First-principles data

InSc2N3 in Immm, on the lattice of YSc2N3 by PBE => G_VRH 97.97 GPa, polycrystalline Young's modulus (Hill) 241.0 GPa